Simulation summary

GaN(10-10) surface carrying 2.0 adsorbed chlorine atoms per nm², with no adsorbates beforehand, cell area 0.99 nm² by HSE06//r2SCAN+rVV10 -> change in vacuum level on surface modification, aligned to the potential in the slab interior 1.02 eV
reconstructed clean β-Si3N4(0001) surface after adsorption of 4.0 H/nm², cell area 1.50 nm² by r2SCAN+rVV10 -> change in vacuum level on surface modification, aligned to the potential in the slab interior -0.99 eV
originally unterminated anatase TiO2(001) in which 10.9 oxygen atoms per nm² have each been exchanged for 2 fluorine, cell area 1.28 nm² by RPBE//r2SCAN+rVV10 (remark: a rebuilt layer, which a real surface needn't reach; the starting surface has a lower form) -> change in vacuum level on surface modification, aligned to the potential in the slab interior 2.15 eV
clean (2×2) adatom-reconstructed Si(111) surface, with rest atoms, after uptake of 1.3 F atoms/nm², cell area 1.53 nm² by r2SCAN+rVV10 (remark: this method missed its lab check on level shifts) -> change in vacuum level on surface modification, aligned to the potential in the slab interior 0.23 eV